{"formula": "zinc-blende InN", "case": "(110) facet, 14.1 Å thick layer", "xc": "PBE+D3", "remark": "doubtful: it includes the strain energy of another functional's geometry", "surface energy σ [J/m2]": 1.55}